First-principles data

crystal, symmetry, system, theory, remark, result
amorphous SiO₂ with 4.1 OH per 100 Å² of surface, -, "reaction O-H* + TaCl5 → O-TaCl4* + HCl at a full inhibitor layer of (dimethylamino)trimethylsilane (bound by SiMe3(NMe2) + H* → SiC3H9* + C2H7N; 2.8 per nm²), simulation cell cross-section 1.45 nm²", rev-vdW-DF2//r2SCAN+rVV10, not checked against measurements; one patch of a glass that a learned potential made; the slab has a lower form, "saddle-point energy relative to the isolated reactants 1.81 eV; barrier height measured from the adsorbed state 2.29 eV; shift of the transition-state energy by the inhibitor, inhibited less uninhibited surface, each at its best site 2.09 eV; ΔE, separated reactants → adsorbed products 0.56 eV; reaction energy from the separated reactants to the separated products 0.77 eV"
rutile germanium oxide, P4₂/mnm, "v(Ge)-Hᵢ pair, charge -2, spin 1/2, about Cs symmetry, nucleus: O with 3 Ge at 1.87 to 1.91 Å, 2.66 Å from the atom with the most spin, mean of 2 alike", HSE, -, ¹⁷O A_iso -4.04 MHz; uniaxial hyperfine constant b of the oxygen-17 nucleus (A∥ = a + 2b) -3.77 MHz; nuclear quadrupole coupling constant of ¹⁷O 7.66 MHz; quadrupolar asymmetry parameter ηQ 0.15; spin density integrated over the atom's Voronoi cell 0.018 electrons; s contribution to the site's PAW-sphere spin magnetisation 0.001 electrons
polar orthorhombic (Pca21) ZrO2 with La on 12.5% of the cation sites and compensating vacancies on 3.12% of the O sites, -, "(001) film at +2% biaxial strain, one quasi-random Zr28La4O62 cell", r²SCAN, not checked against measurements; the polar phase is strongly distorted, unit-cell parameter a 5.401 Å; unit-cell parameter b 5.253 Å; cell length c 5.152 Å
"H atom transfer from adsorbed CH₃CHCH to the Al-terminated RuAl(100) surface, leaving CH₃CCH*", -, -, harmonic transition-state theory on RPBE//rev-vdW-DF2, the program warned about an electronic state, "log10 of the site-normalized backward rate constant in s⁻¹ at unit coverages, 300 °C 3.6"
amorphous Al₂O₃ with 7.2 OH per 100 Å² of surface, -, "dicarbonyl(methylcyclopentadienyl)(nitrosyl)molybdenum adsorbed on a full inhibitor layer of bis(dimethylamino)dimethylsilane (bound by SiMe2(NMe2)2 + H* → SiC4H12N* + C2H7N; 1.8 per nm²), 1.11 nm² supercell, gas pressure 10 Pa", transition-state theory on rev-vdW-DF2//r2SCAN+rVV10, not checked against measurements; one patch of a glass that a learned potential made; the slab has a lower form; with estimated vibrations, "log10 of the equilibrium fractional coverage by the intact molecule at 250 °C, ignoring reactions -9.7"
cobalt monoaluminide, Pm-3m, "free-standing 2.99 nm thick (110) film, 15 monolayers", GGA-PBEsol, not checked against measurements, energy per atom relative to the bulk crystal at 0 K 0.113 eV atom⁻¹; effective surface energy γ_eff at 0 K (excess energy per nominal area) 2.40 J/m²
"one Ag atom on a perfect, vacancy-free 1T-HfSe₂ ML sheet (freestanding)", -, -, RPBE on r2SCAN+rVV10 geometries, the same calculation in r2SCAN+rVV10 missed its lab check, "binding strength at the deepest site, measured from the isolated atom (positive if bound) 0.74 eV"
diamond cubic elemental silicon, Fd-3m, "In(Si)-Siᵢ pair, charge 0, spin 1/2, about Cs symmetry, nucleus: Si with 4 Si at 2.36 to 2.37 Å, 4.72 Å from the atom with the most spin", PBEsol on HSE06 geometries, probably depends on the cell's size; the isotropic part lacks core polarization, isotropic HFCC of ²⁹Si -71.7 MHz; axial spin-dipolar term b of the ²⁹Si A-tensor (A∥ = a_iso + 2b) -1.13 MHz
gas-phase reaction CH3CH2SH + Si(NH2)4 → NH3 + Si(NH2)3(SCH2CH3), -, second reactant: a molecular model of an amino group; surface modeled: silicon nitride, PBE0-D3(BJ)//ωB97X-D3(BJ), "not checked against measurements; part of the path wasn't followed, so the barrier may be higher", enthalpy of the singlet transition state relative to the separated reactants at 298 K 66.1 kJ mol⁻¹
"HfCp(NMe2)3 adsorbed on bare Si0.5Ge0.5(100), with buckled dimers (p(2×2))", -, "non-dissociative adsorption, θ = 0.82 nm⁻²", r2SCAN+rVV10, "partly dissociated, with a bond stretched by over 18%; one random arrangement of the alloy; at best metastable, as a reacted form is lower in r2SCAN+rVV10", surface preparation energy (distortion to the adsorption geometry) 0.59 eV; adsorbate distortion energy 1.96 eV; adsorbate-surface interaction energy relative to the deformed fragments -4.75 eV; Ec^nl contribution to E_ads -0.84 eV
Al(CH₃)Cl* → AlCl* + CH₃* on Co(0001), -, -, r2SCAN+rVV10//rev-vdW-DF2, "the same calculation in rev-vdW-DF2 missed its lab check; no saddle, as the path falls straight to the products", "forward barrier on the proposed reaction coordinate, measured from the adsorbed reactant 0.28 eV"
TiCl₄ adsorbed on the hydroxylated (0001) surface of wurtzite ZnO with 5.6 bridging OH per nm², -, "non-dissociative adsorption, θ = 0.92 nm⁻²", RPA@PBEsol//r2SCAN+rVV10, not checked against measurements; the slab has an unscreened polarization field; a bond of the surface opens, E_ads (negative for stable adsorption) -3.58 eV